Computed values

Si(100)-(2×1) surface made up of H–Si–Si–NH2 dimers with all NH2 groups on one side of the row, band of the Si-H stretch of SiH bonded to three Si (4 modes per cell), 1.2 nm² supercell; rev-vdW-DF2; intensity-weighted centroid of the harmonic frequencies: 2051 1/cm